Simulation summary

surface step HI* + Cl* → HCl* + I* on an Ir(111) slab carrying 7.8 preadsorbed Cl atoms per nm², simulation cell of 1.03 nm² in the surface plane; harmonic transition-state theory on optB88-vdW//rev-vdW-DF2 (remark: the same calculation in rev-vdW-DF2 missed its lab check on clean surfaces' barriers; the layer rearranges into a higher form than its reference, and a lower one may exist; the barrier may be too high, as the path starts above the reactants' lowest state; the search may have missed a lower arrangement of the layer); log10 of the forward rate constant in s⁻¹ at 200 °C, per site at unit coverages 0.9; log10 of the forward rate constant in s⁻¹ at 300 °C, per site at unit coverages 2.8; log10 of the forward rate constant in s⁻¹ at 400 °C, per site at unit coverages 4.2; log₁₀(k_−1/s⁻¹), reverse step, per site with θ = 1 for each reacting adsorbate, T = 300 °C -4.6
reaction MoO(PhEt)* → MoO* + PhEt* on Mo(110), PhEt: ethylbenzene; harmonic transition-state theory on RPBE//rev-vdW-DF2 (remark: an adsorbate's ring lies on the surface, and has nearly left its metal; the saddle has no imaginary mode on a rigid slab); log10 of the rate constant of the forward reaction in s⁻¹ at 200 °C 5.4; log10 of the rate constant of the forward reaction in s⁻¹ at 300 °C 6.7; log10 of the rate constant of the forward reaction in s⁻¹ at 400 °C 7.6
reaction hfac* → CF3C(O)CC(CF3)O* + H* on Al/Cu-terminated θ-CuAl2(101), hfac: hexafluoroacetylacetonate; harmonic transition-state theory on rev-vdW-DF2 (remark: this method missed its lab check on barriers; the surface itself rearranges); log10 of the rate constant of the forward reaction in s⁻¹ at 200 °C -1.8; log10 of the rate constant of the forward reaction in s⁻¹ at 300 °C 0.8; log10 of the rate constant of the forward reaction in s⁻¹ at 400 °C 2.7; log₁₀(k_−1/s⁻¹), reverse step, per site with θ = 1 for each reacting adsorbate, T = 300 °C 3.0
reaction Rh(EtCp)(cod)* + O* → Rh(cyclo[C(CHCH3)CHCHCHCH])(cod)* + OH* on Rh(211), cod: 1,5-cyclooctadiene; harmonic transition-state theory on r2SCAN+rVV10//rev-vdW-DF2 (remark: the same calculation in rev-vdW-DF2 missed its lab check on barriers; an adsorbate's ring lies on the surface, and has nearly left its metal; the barrier may be far too high, as the path may not begin at the reactant's lowest pose; the slab's lower magnetic state isn't used); log10 of the forward rate constant in s⁻¹ at 200 °C, per site at unit coverages -1.0; log10 of the forward rate constant in s⁻¹ at 300 °C, per site at unit coverages 1.3; log10 of the forward rate constant in s⁻¹ at 400 °C, per site at unit coverages 2.9
reaction MoH2(Cp)* → MoH2* + (Cp)* on Mo/Si-terminated tetragonal MoSi2(110); harmonic transition-state theory on optB88-vdW//rev-vdW-DF2 (remark: the same calculation in rev-vdW-DF2 missed its lab check on barriers); log10 of the rate constant of the forward reaction in s⁻¹ at 200 °C -4.4; log10 of the rate constant of the forward reaction in s⁻¹ at 300 °C -1.2; log10 of the rate constant of the forward reaction in s⁻¹ at 400 °C 1.1; log₁₀(k_−1/s⁻¹), reverse step, per site with θ = 1 for each reacting adsorbate, T = 300 °C 10.3
bond-breaking step NH3* → NH2* + hydrogen adatom on ruthenium (0001) with a preadsorbed CH2CHCH2 density of 2.9 nm⁻², simulation cell of 1.02 nm² in the surface plane; harmonic transition-state theory on rev-vdW-DF2 (remark: this method missed its lab check on clean surfaces' barriers); log10 of the rate constant of the forward reaction in s⁻¹ at 200 °C 5.7; log10 of the rate constant of the forward reaction in s⁻¹ at 300 °C 7.1; log10 of the rate constant of the forward reaction in s⁻¹ at 400 °C 8.1; log₁₀(k_−1/s⁻¹), reverse step, per site with θ = 1 for each reacting adsorbate, T = 300 °C 1.5
the reaction Hf(NH3)F* → Hf(NH2)F* + H* on Hf/N-terminated HfN(100); harmonic transition-state theory on optB88-vdW//rev-vdW-DF2 (remark: the same calculation in rev-vdW-DF2 missed its lab check on barriers; the barrier may be too low, as DFT didn't follow the whole path); log10 of the rate constant of the forward reaction in s⁻¹ at 200 °C 11.9; log10 of the rate constant of the forward reaction in s⁻¹ at 300 °C 12.0; log10 of the rate constant of the forward reaction in s⁻¹ at 400 °C 12.1; log₁₀(k_−1/s⁻¹), reverse step, per site with θ = 1 for each reacting adsorbate, T = 300 °C -5.1
reaction AlH3(N(CH3)3)* → AlH2(N(CH3)3)* + H* on Al/Rh-terminated RhAl(110) precovered with 3.0 PF3 per nm², simulation cell of 1.01 nm² in the surface plane; harmonic transition-state theory on rev-vdW-DF2 (remark: this method missed its lab check on clean surfaces' barriers; may be too fast, as any rise to the separated fragments isn't counted); log10 of the rate constant of the forward reaction in s⁻¹ at 200 °C 12.8; log10 of the rate constant of the forward reaction in s⁻¹ at 300 °C 12.9; log10 of the rate constant of the forward reaction in s⁻¹ at 400 °C 12.9; log10 of the reactive uptake coefficient at 300 °C, excluding site blocking by the layer 0.0
reaction H2* + Cl* → HCl* + H* on Si-terminated CoSi2(111) precovered with 9.9 Cl per nm², simulation cell of 1.12 nm² in the surface plane; harmonic transition-state theory on r2SCAN+rVV10//rev-vdW-DF2 (remark: the same calculation in rev-vdW-DF2 missed its lab check on clean surfaces' barriers; the surface itself rearranges; the layer rearranges into a lower form than its reference; the layer has a lower arrangement that the search missed; the barrier may be too high, as the path starts above the reactants' lowest state; may include a further rebuilding of the surface); log10 of the forward rate constant in s⁻¹ at 200 °C, per site at unit coverages -9.9; log10 of the forward rate constant in s⁻¹ at 300 °C, per site at unit coverages -6.4; log10 of the forward rate constant in s⁻¹ at 400 °C, per site at unit coverages -4.0; log₁₀(k_−1/s⁻¹), reverse step, per site with θ = 1 for each reacting adsorbate, T = 300 °C -6.7
reaction Al(MeCp)Cl2* → AlCl2* + (MeCp)* on Al-terminated D023-ZrAl3(110); harmonic transition-state theory on r2SCAN+rVV10//rev-vdW-DF2 (remark: the same calculation in rev-vdW-DF2 missed its lab check on barriers); log10 of the rate constant of the forward reaction in s⁻¹ at 200 °C 8.2; log10 of the rate constant of the forward reaction in s⁻¹ at 300 °C 9.0; log10 of the rate constant of the forward reaction in s⁻¹ at 400 °C 9.6; log₁₀(k_−1/s⁻¹), reverse step, per site with θ = 1 for each reacting adsorbate, T = 300 °C 9.4; log₁₀ of the surface reaction probability per collision from the gas phase at 300 °C 0.0
reaction AlH2(dmap)* → AlH(dmap)* + H* on Al-terminated NiAl(100), dmap: 1-dimethylamino-2-propoxide; harmonic transition-state theory on r2SCAN+rVV10//rev-vdW-DF2 (remark: the same calculation in rev-vdW-DF2 missed its lab check on barriers); log10 of the rate constant of the forward reaction in s⁻¹ at 200 °C 7.2; log10 of the rate constant of the forward reaction in s⁻¹ at 300 °C 8.3; log10 of the rate constant of the forward reaction in s⁻¹ at 400 °C 9.1; log₁₀(k_−1/s⁻¹), reverse step, per site with θ = 1 for each reacting adsorbate, T = 300 °C 9.5; log₁₀ of the surface reaction probability per collision from the gas phase at 300 °C 0.0
Al(C2H5)2(a) → Al(C2H5)(a) + C2H5(a), RuAl(110), Al/Ru termination; harmonic transition-state theory on rev-vdW-DF2 (remark: this method missed its lab check on barriers); log10 of the rate constant of the forward reaction in s⁻¹ at 200 °C 12.4; log10 of the rate constant of the forward reaction in s⁻¹ at 300 °C 12.4; log10 of the rate constant of the forward reaction in s⁻¹ at 400 °C 12.4; log₁₀(k_−1/s⁻¹), reverse step, per site with θ = 1 for each reacting adsorbate, T = 300 °C 9.3
reaction AlH3(N(CH3)3)* → AlH3* + N(CH3)3* on Al/Ir-terminated IrAl(110) precovered with 2.9 PF3 per nm², simulation cell of 1.02 nm² in the surface plane; harmonic transition-state theory on optB88-vdW//rev-vdW-DF2 (remark: the same calculation in rev-vdW-DF2 missed its lab check on clean surfaces' barriers; a bond is so stretched that an adsorbate may be little more than its pieces; it may split as it lands; only an estimate, as no saddle converged; may be too fast, as any rise to the separated fragments isn't counted); log10 of the rate constant of the forward reaction in s⁻¹ at 200 °C 3.5; log10 of the rate constant of the forward reaction in s⁻¹ at 300 °C 5.1; log10 of the rate constant of the forward reaction in s⁻¹ at 400 °C 6.3